First-principles data

Formula; Symmetry; Theory; Result
K2Ca2SbBi; P4mm; r2SCAN; "shear modulus (Hill average) 9.86 GPa; Young's modulus (Hill average) 25.24 GPa; elastic constant C11 39.14 GPa; elastic constant C12 3.70 GPa; elastic constant C13 13.81 GPa"
Pd-In-Al-Ga compound Pd12In2AlGa; I4/mmm; SevenNet-l3i5 (machine-learned potential); "shear modulus (Hill average) 46.41 GPa; Young's modulus (Hill average) 126.6 GPa; elastic constant C11 231.5 GPa; elastic constant C12 99.47 GPa; elastic constant C13 136.3 GPa; elastic constant C33 189.1 GPa"